crystal & space group & method & shortest P–O distance [angstrom] & shortest Fe–O distance [angstrom] \\
\hline
monoclinic FeP$_{2}$O$_{7}$ & #14 & r²SCAN+U & 1.50 & 1.98 \\